tetragonal Al<sub>2</sub>At<sub>3</sub> (space group No. 141), cell parameters taken from Tl<sub>2</sub>At<sub>3</sub> | HSE03 | calculated energy gap 0.00 eV
tetragonal ordered Mg<sub>0.25</sub>Cd<sub>0.75</sub>Te (space group No. 121) | LDA | calculated energy gap 1.09 eV
tetragonal Zr<sub>2</sub>Nb<sub>2</sub>CN<sub>3</sub> (space group No. 99) | HSE06 | average volume per atom 11.4 Å³ per atom
tetragonal ordered Mg<sub>0.25</sub>Hg<sub>0.75</sub>Se (space group No. 121) | r²SCAN | hole eff. mass (directional harmonic avg.) 0.106 m0